Simulation summary

Task: estimate the PBEsol on HSE06 geometries result for the Se_{O} defect in alpha-quartz silica (space group P3₂21) (charge +1, spin 1/2, about C1 symmetry, nucleus: Se with 2 Si at 2.28 to 2.30 Å, part of the defect and with the most spin).
Answer: net spin within the atom's Voronoi cell 0.731 electrons

Q: What does RPBE ΔSCF on r2SCAN+rVV10 geometries give for an O atom (in OH; bonded to H, and to Si and Co of the surface) of reacted CF3COOH (split into OH (on Co and Si) and C2F3O (on Co and Si)) on uncovered (111) face of CoSi₂ with a terminal silicon–cobalt–silicon trilayer (coverage 0.91 per nm²) (remark: not checked against measurements; other products may be lower)?
A: The O 1s core-electron binding energy shift (ΔCEBE) from the O with bonded neighbours H and C in CF₃COOH vapour, once the pre-adsorption work function is added to the surface value is -4.17 eV.

Q: What does r2SCAN meta-GGA give for the Zrᵢ defect in CuAu-I ordered In₀.₅Ga₀.₅As (an ordered alloy, in the lowest form on its migration path) (remark: not checked against measurements)?
A: The lowest principal elastic dipole moment at charge +2 and EF = Ev (positive sign: defect expands the lattice) is 9.2 eV, the middle principal elastic dipole moment at charge +2, Fermi level at VBM (sign convention: positive expands the crystal) is 15.7 eV and the maximum eigenvalue of the elastic dipole tensor Pij for q = +2 and EF = E_VBM (positive = expansive) is 18.0 eV.

Q: What does r2SCAN+rVV10 give for the reaction Si-N + NH3 → Si-NH2 + H-N of one molecule with one Si-N bond in Si₃₆N₂₂C₂₈H₅₄ model of a-SiCN:H at 39 at% H (at one 1.72 Å bond picked as typical, with the attacked Si bonded to 3 N and 1 C, and the leaving N to 1 H and 2 Si at angles of 118° and 128° to the bond, in the product) (remark: the glass is a bond-switching model; other bonds change too)?
A: The Bader charge on the attacked Si atom is 3.04 e, the AIM charge on the departing nitrogen atom is -1.55 e, the Bader charge on the N atom of the molecule is -1.78 e and the transferred-H Bader charge is 0.38 e.

Task: estimate the r2SCAN+rVV10//rev-vdW-DF2 result for CH₃CHCH adspecies on the Si termination of NiSi₂(111) (remark: the same calculation in rev-vdW-DF2 missed its lab check).
Answer: formation energy ΔEf with respect to gaseous CH₄ and H₂ 2.56 eV

Q: What does ωB97M(2)//PBE0-D3(BJ) give for the gas-phase reaction B(iBu)Cl2 → BHCl2 + Me2C=CH2 (remark: not checked against measurements)?
A: The ΔH_rxn at 298 K is 126.9 kJ/mol.

Q: What does RPBE//rev-vdW-DF2 give for SiF₂I₂(ads) → SiFI₂(ads) + F(ads) on Si-terminated C54-phase TiSi₂(111) (remark: a lower path, on which other bonds change too, may exist; only an estimate, as no saddle converged)?
A: The apparent activation barrier, referenced to the gas-phase reactant is 1.34 eV.

Q: What does a collision-limit estimate on ωB97M(2)//PBE0-D3(BJ) give for the gas-phase reaction Pt(hfac)2 → Pt(hfac) + hfac (hfac: hexafluoroacetylacetonato) (remark: not checked against measurements)?
A: The common logarithm of an upper bound on the high-pressure-limit rate constant in s⁻¹ at 200 °C is -31.2, the common logarithm of an upper bound on the high-pressure-limit rate constant in s⁻¹ at 300 °C is -21.7 and the common logarithm of an upper bound on the high-pressure-limit rate constant in s⁻¹ at 400 °C is -15.1.

Q: What does RPBE on rescaled r2SCAN geometries give for a free-standing (0001) nanofilm (thickness 0.48 nm) of molybdenum phosphide (space group P6̄m2) (3 atomic layers, both faces P-terminated, 300 K, current along [1-100]) (remark: not checked against measurements; a lower magnetic state may have been missed)?
A: The width-normalized ballistic conductance is 7.67 G₀/nm, the ballistic conductance per unit area is 1.24 ×10¹⁵ S/m², the area-normalized ballistic conductance relative to bulk is 2.07 and the ratio of electrical conductivity to that of the bulk for a common constant relaxation time is 1.23.

Q: What does transition-state theory on optB88-vdW//r2SCAN+rVV10 give for the reaction Ru(tmm)(CO)3 → Ru(tmm)(CO)2* + CO (Ru(tmm)(CO)3 = tricarbonyl(trimethylenemethane)ruthenium) at a full inhibitor layer of aniline (bound by aniline + OH* → C6H6N* + H2O; 4.2 per nm²), less one molecule per cell, on amorphous HfO2 with 6.7 OH per nm² (1.19 nm² cell, gas at 10 Pa) (remark: not checked against measurements; from a constrained structure, not a true saddle; one patch of a glass that a learned potential made; with estimated vibrations)?
A: The log10 of the site-normalised net rate (s⁻¹) at 150 °C, parallel reactions not considered is -21.2, the log10 of the site-normalised net rate (s⁻¹) at 250 °C, parallel reactions not considered is -17.2 and the log10 of the site-normalised net rate (s⁻¹) at 350 °C, parallel reactions not considered is -14.5.

Task: estimate the r2SCAN meta-GGA result for cleavage through a sheet of interstitial B in the (111) plane of Cu (space group Fm-3m) (4.52 B per nm² or 1 per 4 primitive cells of the plane, neutral cell, cut between atomic planes 2.06 Å apart).
Answer: tensile stress across the cleavage plane when rigidly opened by 2.2 Å 4.46 GPa

Task: estimate the rev-vdW-DF2//r2SCAN+rVV10 result for the etch step *RuOF + *F → RuOF2(g) (the Ru is an adatom, and takes F from the terrace) on Ru(0001) at a terrace loading of 1.0 F/nm² (1.01 nm² cell) (remark: not checked against measurements; its electronic state is in doubt).
Answer: energy barrier 0.42 eV